Calculated properties

formula & functional & remark & thermochemical onset at 0 K [eV] \\
\hline
Cl-atom loss on electron ionization of gaseous TaF$_3$Cl (products: TaF$_3$⁺ + Cl + 2 e⁻) & r²SCAN-D4//ωB97X-D3(BJ) & not checked against measurements & 12.41 \\
gas-phase dissociative ionization e⁻ + HfBr(NMe2)2 → HfBr(NMe2)⁺ + NMe2 + 2 e⁻ & r²SCAN-D4//ωB97X-D3(BJ) & not checked against measurements & 10.29 \\
reaction Fe(CO)$_2$(NO)(g) + e⁻ → Fe(CO)$_2$⁺(g) + NO(g) + 2e⁻ & r²SCAN-D4//ωB97X-D3(BJ) & not checked against measurements & 9.64 \\
the gas-phase ion-pair formation e⁻ + GeHMe2Cl → GeHMeCl⁺ + CH3⁻ + e⁻ & B2GP-PLYP-D3(BJ)//ωB97X-D3(BJ) & not checked against measurements & 10.79 \\